Calculated properties

Pr5As4Te (space group Immm)
functional: r2SCAN
density: 6.44 g/cm³
energy above competing phases: 11 meV/atom
states at Fermi level: 0.20 per eV per atom

layered LiMoO2 (space group R-3m, rhombohedral)
functional: r²SCAN+rVV10
density: 6.36 g/cm³
energy above competing phases: 98 meV/atom
cohesive energy: 5.38 eV/atom
states at Fermi level: 0.23 per eV per atom